DFT results

SnSe₂(0001) [P-3m1]/GeTe(11-20) [R3m] interface by r2SCAN+rVV10 with HSE06 band edges → valence offset (film less substrate) -0.97 eV, conduction offset (film less substrate) -0.41 eV
Fd-3m Ag2MoO4(110) on P21/m HfS3(001) by r2SCAN+rVV10 with HSE06 band edges → valence offset (film less substrate) 0.40 eV, conduction offset (film less substrate) 1.96 eV
CaF₂(111) [Fm-3m]/CaMg₂As₂(0001) [P-3m1] interface by r2SCAN+rVV10 with HSE06 band edges → valence offset (film less substrate) -6.82 eV, conduction offset (film less substrate) 0.83 eV
F-43m GaP(110) on I-42d AgAlS2(110) by r2SCAN+rVV10 with HSE06 band edges (remark: this method missed its lab check) → valence offset (film less substrate) 1.12 eV, conduction offset (film less substrate) 0.14 eV
FeSi₂(010) [Cmce]/BaCu₄S₃(010) [Cmcm] interface by r2SCAN+rVV10 with HSE06 band edges → valence offset (film less substrate) 0.00 eV, conduction offset (film less substrate) 0.76 eV
BaZrN₂(001) [P4/nmm]/Si(100) [Fd-3m] interface by r2SCAN+rVV10 with HSE06 band edges → valence offset (film less substrate) -0.45 eV, conduction offset (film less substrate) 0.42 eV
Sr₂NI(0001) [R-3m]/SrWO₄(112) [I4₁/a] interface by r2SCAN+rVV10 with HSE06 band edges → valence offset (film less substrate) 2.21 eV, conduction offset (film less substrate) -0.94 eV
CuRhO₂(01-12) [R-3m]/MgO(100) [Fm-3m] interface by r2SCAN+rVV10 with HSE06 band edges → valence offset (film less substrate) 1.91 eV, conduction offset (film less substrate) -2.50 eV